Simulation summary

r²SCAN gives an O atom (bonded to 2 In and 2 Zn; 3.70 Å from the defect) at interstitial H (charge +1; as a hydroxyl; nearest metals Zn at 2.4 Å, Ga at 2.5 Å, In at 2.7 Å, Zn at 2.8 Å and Ga at 3.1 Å) in amorphous In-Ga-Zn oxide (In:Ga:Zn = 2:1:1) (remark: such values missed their lab check; a learned potential made the glass; the sign means little, as η is near 1) a ¹⁷O quadrupolar coupling constant C_Q of 2.64 MHz and an electric-field-gradient (EFG) asymmetry η of 1.
LAK on r2SCAN geometries predicts that an O atom (bonded to 3 Ga; to 2 Ga and 1 Zn without the defect; 2.80 Å from the defect) at interstitial H (charge -1; as H on metal; nearest metals Zn at 1.5 Å, Ga at 2.1 Å, In at 3.3 Å, Zn at 3.4 Å and Ga at 3.5 Å) in non-crystalline In–Ga–Zn oxide with [In]:[Ga]:[Zn] = 1:2:1 (remark: such values missed their lab check; a learned potential made the glass; usually not the lowest form at this charge; includes a lasting rearrangement of the glass) has a ¹⁷O quadrupolar coupling constant C_Q of 4.82 MHz.